{"formula": "Rh", "sg": "Fm-3m, no. 225", "case": "Ga replacing Rh at the peak of the γ-surface path for a 1/6[11-2] displacement on (111)", "xc": "PBEsol on r²SCAN geometries", "remark": "not checked against measurements", "segregation energy (on the site nearest the fault plane, negative if bound) [eV]": -0.128}
{"formula": "AlAs", "sg": "F-43m, no. 216", "case": "sulfur replacing arsenic at the intrinsic stacking fault on the (111) plane, charge +1", "xc": "r²SCAN", "remark": "not checked against measurements", "segregation energy (on the site nearest the fault plane, negative if bound, from the side of the polar fault on which the guest's energy is lower) [eV]": 0.026, "segregation energy (on the lowest site near the fault, negative if bound, from the side of the polar fault on which the guest's energy is lower) [eV]": 0.004}
{"formula": "Au", "sg": "Fm-3m, no. 225", "case": "W replacing Au at the peak of the γ-surface path for a 1/6[11-2] displacement on (111)", "xc": "RPBE on r²SCAN geometries", "remark": "not checked against measurements", "segregation energy (on the site nearest the fault plane, negative if bound) [eV]": 0.138, "segregation energy (on the lowest site near the fault, negative if bound) [eV]": 0.009}
{"formula": "TiSi2", "sg": "Fddd", "case": "Si vacancy at the stacking fault on (001), with a shift of 1/4[110], axes b < a < c", "xc": "r²SCAN", "remark": "not checked against measurements", "segregation energy (on the site nearest the fault plane, negative if bound) [eV]": -0.034, "segregation energy (on the lowest site near the fault, negative if bound) [eV]": -0.072}
{"formula": "Cu", "sg": "Fm-3m", "case": "Pt on Cu's site at the coherent twin boundary on (111)", "xc": "RPBE on r²SCAN geometries", "remark": "not checked against measurements", "segregation energy (on the site nearest the fault plane, negative if bound) [eV]": 0.005, "segregation energy (on the lowest site near the fault, negative if bound) [eV]": -0.003}
{"formula": "InSb", "sg": "F-43m, no. 216", "case": "beryllium replacing indium at the intrinsic stacking fault on the (111) plane, charge -1", "xc": "HSE06 on r²SCAN geometries (VASP)", "remark": "not checked against measurements; uncertain by about 0.005 eV from the potential step across the fault", "segregation energy (on the site nearest the fault plane, negative if bound, from the side of the polar fault on which the guest's energy is lower) [eV]": 0.051, "segregation energy (on the lowest site near the fault, negative if bound, from the side of the polar fault on which the guest's energy is lower) [eV]": 0.017}
{"formula": "Nb", "sg": "Im-3m", "case": "Cd on Nb's site at the coherent twin boundary on (112), after sliding sideways from the ideal structure", "xc": "r²SCAN", "remark": "not checked against measurements; the reference site may not be converged", "segregation energy (on the site nearest the fault plane, negative if bound) [eV]": -0.045}
{"formula": "Ru", "sg": "P63/mmc", "case": "Mn on Ru's site at the top of the slip by 1/3[-12-10] on (10-10)", "xc": "RPBE on r²SCAN geometries", "remark": "not checked against measurements", "segregation energy (on the site nearest the fault plane, negative if bound) [eV]": -0.129, "segregation energy (on the lowest site near the fault, negative if bound) [eV]": -0.188}
{"formula": "Si", "sg": "Fd-3m, no. 227", "case": "tin replacing silicon at the intrinsic stacking fault on the (111) plane, charge 0", "xc": "PBEsol on rescaled r²SCAN geometries (VASP)", "remark": "not checked against measurements", "segregation energy (on the site nearest the fault plane, negative if bound) [eV]": -0.062}
{"formula": "GaP", "sg": "F-43m, no. 216", "case": "tin on a phosphorus site at a coherent twin boundary (CTB) on (111), a rotation twin, charge -1", "xc": "PBEsol on rescaled r²SCAN geometries (VASP)", "remark": "not checked against measurements; uncertain by about 0.005 eV from the potential step across the fault", "segregation energy (on the site nearest the fault plane, negative if bound, from the side of the polar fault on which the guest's energy is lower) [eV]": -0.025}
{"formula": "Zr", "sg": "P6_3/mmc, no. 194", "case": "substitutional Pb solute on the Zr site at the (0001) deformation fault (I2)", "xc": "r²SCAN", "remark": "not checked against measurements", "segregation energy (on the site nearest the fault plane, negative if bound) [eV]": -0.407}
{"formula": "GaN", "sg": "P6_3mc, no. 186", "case": "indium on a gallium site at an I1-type (0001) stacking fault, charge 0", "xc": "HSE06 on r²SCAN geometries", "remark": "not checked against measurements", "segregation energy (on the site nearest the fault plane, negative if bound) [eV]": -0.007}